the first transition state in the aqueous cleavage of the Si-C bond of SiF3-CH2CH2SiH3 (a cluster model of SiC or SiCO) by acid hydrolysis with H3O⁺, 3 further explicit waters, etchant at 1 mol/L, associative path; at this point: Si-O forms by ωB97M-V/SMD//B3LYP-D4 => Wiberg bond index of the Si–C bond to the leaving group 0.80, IAO charge on the central Si atom 1.96 e, IAO atomic charge on the departing C atom -0.73 e, WBI(Si–O, forming) 0.24